Simulation summary

FrHTe [Amm2] by r2SCAN+rVV10 shifted to the HSE06 gap -> refractive index at long wavelengths 2.16, electronic permittivity 4.65, refractive index at 589 nm 2.36, birefringence at long wavelengths 0.554, birefringence at 589 nm 0.885, onset of direct absorption at 1 per μm 2.95 eV
triclinic C$_{21}$H$_{36}$O$_{8}$ [P1, No. 1] by r2SCAN+rVV10 shifted to the HSE06 gap -> refractive index at long wavelengths 1.58, electronic permittivity 2.49, refractive index at 589 nm 1.59, birefringence at long wavelengths 0.071, birefringence at 589 nm 0.074, Abbe number 69
monoclinic B1 Br1 F4 Pb1 [C2/m, No. 12] by r2SCAN shifted to the HSE06 gap+SOC -> refractive index at long wavelengths 1.74, electronic permittivity 3.04, refractive index at 589 nm 1.79, birefringence at long wavelengths 0.236, birefringence at 589 nm 0.275, Abbe number 22
KBiSnI6 [P312] by r2SCAN shifted to the HSE06 gap+SOC -> refractive index at long wavelengths 2.40, electronic permittivity 5.77, refractive index at 589 nm 2.77, birefringence at long wavelengths 0.056, birefringence at 589 nm 0.115, onset of direct absorption at 1 per μm 1.82 eV
orthorhombic Mn2 O7 Si2 [Cmcm, No. 63] by r2SCAN+U shifted to the HSE06 gap -> refractive index at long wavelengths 1.80, electronic permittivity 3.26, refractive index at 589 nm 1.85, birefringence at long wavelengths 0.084, birefringence at 589 nm 0.108, Abbe number 22
monoclinic Cd1 O4 Pb1 Sr1 [P2/m, No. 10] by r2SCAN shifted to the HSE06 gap -> refractive index at long wavelengths 2.15, electronic permittivity 4.63, refractive index at 589 nm 2.29, birefringence at long wavelengths 0.022, birefringence at 589 nm 0.051, onset of direct absorption at 1 per μm 2.50 eV
orthorhombic Ba1 Mg2 Se4 Zn1 [Cmcm, No. 63] by r2SCAN+rVV10 shifted to the HSE06 gap -> refractive index at long wavelengths 2.43, electronic permittivity 5.90, refractive index at 589 nm 2.56, birefringence at long wavelengths 0.015, birefringence at 589 nm 0.022, Abbe number 14
monoclinic Ba3 Co1 O4 [C2/c, No. 15] by r2SCAN+U shifted to the HSE06 gap -> refractive index at long wavelengths 1.99, electronic permittivity 3.95, refractive index at 589 nm 2.04, birefringence at long wavelengths 0.021, birefringence at 589 nm 0.022, Abbe number 23
triclinic I5 Nb1 [P$\bar{1}$, No. 2] by r2SCAN+rVV10 shifted to the HSE06 gap -> refractive index at long wavelengths 3.03, electronic permittivity 9.15, refractive index at 589 nm 2.76, birefringence at long wavelengths 0.405, birefringence at 589 nm 0.348, onset of direct absorption at 1 per μm 1.42 eV
monoclinic Bi1 Ni2 Sb1 Sc2 [Pm, No. 6] by r2SCAN shifted to the HSE06 gap -> refractive index at long wavelengths 4.25, electronic permittivity 18.1, refractive index at 589 nm 4.76, birefringence at long wavelengths 0.003, birefringence at 589 nm 0.020, onset of direct absorption at 1 per μm 1.24 eV
RbIn5Br6 [C2/m] by r2SCAN+rVV10 shifted to the HSE06 gap -> refractive index at long wavelengths 2.28, electronic permittivity 5.21, refractive index at 589 nm 2.56, birefringence at long wavelengths 0.017, birefringence at 589 nm 0.033, onset of direct absorption at 1 per μm 2.24 eV
triclinic C$_{14}$H$_{30}$O$_{22}$S$_{2}$Zn [P$\bar{1}$, No. 2] by r2SCAN+rVV10 shifted to the HSE06 gap -> refractive index at long wavelengths 1.66, electronic permittivity 2.74, refractive index at 589 nm 1.69, birefringence at long wavelengths 0.259, birefringence at 589 nm 0.295, Abbe number 25